Simulation summary

monoclinic HfO2, Nb atom occupying a Hf lattice site paired with the H interstitial, charge +1, spin 1/2, about C1 symmetry, nucleus: O with 1 Nb at 2.09 Å and 3 Hf at 2.15 to 2.25 Å, 2.09 Å from the atom with the most spin by r2SCAN on HSE06 geometries (remark: in a test radical the isotropic part was over 25% off the all-electron value) -> isotropic hyperfine interaction with the oxygen-17 nucleus -4.80 MHz, electron–nuclear dipolar coupling constant T for ¹⁷O (A∥ = A_iso + 2T) -6.48 MHz